Computed values

Mg₃S₂Se (#9), (010) slab, 6.1 Å thick layer; PBEsol; ionization potential: 5.99 eV